Computed values

When the abstraction reaction RhCl3 + H → RhCl2 + HCl in the gas phase is calculated with ωB97X-D3(BJ), the q_Rh (Hirshfeld, product 1) is 0.49 e, the distance between the newly bonded H and Cl atoms in the second product is 1.28 angstrom and the H–Cl Mayer bond order in the second product (new bond) is 0.99.